First-principles data

Task: estimate the PBE+D3(BJ) result for trigonal Pt3SSe5 [P3m1].
Answer: a 3.741 angstrom, c lattice constant 14.31 angstrom, crystal density 9.689 g/cm³, average nearest-neighbor distance 2.502 angstrom, minimum distance from Pt to its nearest neighbors 2.449 angstrom and d_max from Pt to its first coordination shell 2.520 angstrom

Task: estimate the DFT (PBE) result for hcp Mg [P63/mmc] (-2.4% biaxial strain in the (11-20) plane).
Answer: DOS within ~0.2 eV of EF 0.383 states/eV per atom

Q: What does DFT (r2SCAN) give for hexagonal TaNbN2 [P-6m2]?
A: The V/N is 11 A^3/atom.

Task: estimate the DFT (LDA) result for tetragonal Ba2MnHgS4 [P4/mmm] (ferromagnetic).
Answer: DOS within ~0.4 eV of EF 0.249 states/eV per atom, spin polarization near EF -63.49 % and largest local magnetic moment (spin contribution) 3.660 μB

Q: What does DFT (PBEsol) give for ScGaAl4N6 [Cm] (on the lattice of ScInAl4N6)?
A: The average nearest-neighbor distance is 1.938 angstrom and the average Ga-site bond length (4 nearest neighbors) is 2.005 angstrom.

Task: estimate the DFT (PBE) result for orthorhombic NbMo [Cmmm] (ε_biax = -1.5% in the (100) plane).
Answer: V/N 17 A^3/atom

Task: estimate the DFT (PBEsol) result for a free-standing 2D crystal of NbO2 (+1.6% uniaxial strain along the shortest lattice vector, other dimensions fixed) (remark: doubtful: the cells may differ in a second way, such as a distortion that only some of them made, so their differences needn't come from the stated change).
Answer: vacuum work function 7.0 eV

Q: What does DFT (PBEsol) give for a free-standing 2D crystal of Ca2CuO2Br2 (isotropic in-plane strain of +1.6%)?
A: The calculated energy gap is 0.0 eV.